Calculated properties

[DFT (r2SCAN)] MgZnSi2O6 (R3, No. 146), substitutional Sb impurity at the Si site (Sb_Si) (site 1 of 2), on 1 of 8 sublattice sites: substitution energy = 7.08 eV
[DFT (r2SCAN)] ZnSb2O4 (P4_2/mbc, No. 135), substitutional Al impurity at the Zn site (Al_Zn), on 1 of 4 sublattice sites: substitution energy = -2.77 eV
[SevenNet-l3i5 (machine-learned potential)] TaNb2CN2 (C2, No. 5), substitutional B impurity at the C site (B_C), +2.4% biaxial strain in the (100) plane (indexed on the ordered cell), 1 in 4: substitution energy = 0.85 eV
[DFT (LDA)] ordered W0.5Mo0.5Te2 (P-3m1, No. 164), substitutional Bi impurity at the Te site (Bi_Te) (site 3 of 4), on 1 of 24 sublattice sites (remark: doubtful: it includes the strain energy of another functional's geometry): substitution energy = 1.39 eV
[DFT (r2SCAN)] InGaAl2N4 (P-42m, No. 111), substitutional Hg impurity at the Al site (Hg_Al), on 1 of 8 sublattice sites: substitution energy = 6.81 eV
[DFT (PBE)] ordered Cd0.5Hg0.5S (R3m, No. 160), substitutional As impurity at the S site (As_S) (next to 1 Cd and 3 Hg), on 1 of 14 sublattice sites: substitution energy = 1.51 eV
[PBE+D3(BJ)] SnMoS2Se2 (P3m1, No. 156), substitutional Sc impurity at the Sn site (Sc_Sn), on 1 of 4 sublattice sites: substitution energy = -3.80 eV
[SevenNet-0 (machine-learned potential)] ordered Ge1.5Si1.5N4 (R3, No. 146), substitutional S impurity at the N site (S_N) (next to 2 Ge and 1 Si), on 1 of 16 sublattice sites: substitution energy = 2.15 eV
[DFT (PBE)] CuInSSe (P3m1), Zr substituting for In, 1 in 9: substitution energy = -1.15 eV
[DFT (PBEsol)] ordered MoS0.75Se1.25 (P3m1, No. 156), substitutional vanadium impurity at the Mo site (site 2 of 4), on 1 of 12 sublattice sites (remark: doubtful: it includes the strain energy of another functional's geometry): substitution energy = -0.05 eV
[DFT (PBE)] hexagonal RhB, substitutional C impurity at the B site (C_B), on 1 of 16 sublattice sites (remark: doubtful: it includes the strain energy of another functional's geometry): substitution energy = 2.64 eV
[PBE+D3(BJ)] TiMoS2Te2 (P3m1), Sn substituting for Ti, 1 in 4: substitution energy = 3.21 eV
[DFT (PBE)] ordered InP0.5Sb0.5 (R3m, No. 160), substitutional As impurity at the P site (As_P), on 1 of 7 sublattice sites: substitution energy = -0.16 eV
[PET-OMat-S (machine-learned potential)] PbSnSSe (Pmm2, No. 25), substitutional Sb impurity at the Se site (Sb_Se), on 1 of 8 sublattice sites: substitution energy = 1.55 eV
[DFT (PBE)] inverse spinel Mg2SnO4 (Imma), Ga substituting for Sn, 1 in 4: substitution energy = 1.60 eV
[PET-OMat-S (machine-learned potential)] In2GaN3 (P3m1, No. 156), substitutional Cd impurity at the In site (Cd_In) (site 4 of 4), on 1 of 12 sublattice sites: substitution energy = 1.81 eV
[MACE-MPA-0 (machine-learned potential)] YIn3N4 (Pm-3m), O substituting for N (next to 4 In and 2 Y), 1 in 16: substitution energy = -3.61 eV
[DFT (r2SCAN)] Al3PSb2 (Cm, No. 8), substitutional Hg impurity at the Al site (Hg_Al) (next to 2 P and 2 Sb), on 1 of 15 sublattice sites (remark: doubtful: it includes the strain energy of another functional's geometry): substitution energy = 1.49 eV
[PET-MAD-S 1.6 (machine-learned potential)] Ga4SnO8 (C2/m, No. 12), substitutional Al impurity at the Ga site (Al_Ga) (4-fold site), on 1 of 8 sublattice sites: substitution energy = -2.90 eV
[LAK] NaO4I (C2/c, No. 15), substitutional F impurity at the O site (F_O), on 1 of 16 sublattice sites (remark: doubtful: it includes the strain energy of another functional's geometry): substitution energy = -1.36 eV
[SevenNet-0+D3(BJ) (machine-learned potential)] 3R-GaSe, substitutional Ge impurity at the Ga site (Ge_Ga) (site 2 of 2), on 1 of 14 sublattice sites: substitution energy = 0.50 eV
[DFT (PBE)] NbMoCN (P3m1, No. 156), substitutional Sb impurity at the Nb site (Sb_Nb), on 1 of 9 sublattice sites: substitution energy = 5.43 eV
[PET-OMat-S (machine-learned potential)] InGaAl2O6 (P-3m1, No. 164), substitutional Cd impurity at the Al site (Cd_Al), on 1 of 8 sublattice sites: substitution energy = 6.90 eV
[PBE+D3(BJ)] Mo2SSe2Te (P3m1), Bi substituting for Te, under +1.6% of biaxial strain in the (0001) plane, 1 in 4: substitution energy = 1.30 eV
[SevenNet-0 (machine-learned potential)] Ga2PAs (C2), Se substituting for P (site 3 of 3), 1 in 9: substitution energy = -0.25 eV
[DFT (PBEsol)] CeLaRu4 (F-43m, No. 216), substitutional Ba impurity at the Ce site (Ba_Ce), on 1 of 4 sublattice sites (remark: doubtful): substitution energy = 2.34 eV
[PET-OMAD-S (machine-learned potential)] BiSb5Se3Te6 (P1, No. 1), substitutional Zn impurity at the Sb site (Zn_Sb) (site 5 of 5), on 1 of 10 sublattice sites (remark: doubtful: it includes the strain energy of another functional's geometry): substitution energy = 0.01 eV
[RPBE+D3] Al3PAs2 (Imm2, No. 44), substitutional C impurity at the P site (C_P), on 1 of 5 sublattice sites (remark: doubtful: it includes the strain energy of another functional's geometry): substitution energy = 2.24 eV
[DFT (PBEsol)] rutile SnO2, substitutional P impurity at the O site (P_O), on 1 of 16 sublattice sites (remark: doubtful): substitution energy = 6.15 eV
[PET-OMAD-S (machine-learned potential)] ordered Si0.5Sn0.5 (R-3m, No. 166), substitutional Sb impurity at the Si site (Sb_Si), on 1 of 14 sublattice sites: substitution energy = 0.11 eV
[SevenNet-0 (machine-learned potential)] TaMoS4 (P-6m2), Br substituting for S (next to 3 Ta), 1 in 16 (remark: doubtful: it includes the strain energy of another functional's geometry): substitution energy = 0.06 eV
[DFT (r2SCAN)] In2TeP (R-3m, No. 166), substitutional Se impurity at the P site (Se_P), on 1 of 7 sublattice sites: substitution energy = -0.89 eV